[r2SCAN+U shifted to the HSE06 gap] RbSr2Cr2F11 (I4/mmm): threshold energy for direct absorption of 1 per micrometer = 6.89 eV, calculated optical absorption onset relative to Eg = 0.92 eV, threshold energy for direct absorption of 10 per micrometer = 6.92 eV, coefficient of direct absorption for 589 nm light = 0.00 per μm, ideal solar cell efficiency η (thickness L = 0.5 μm, direct absorption) = 0.0 %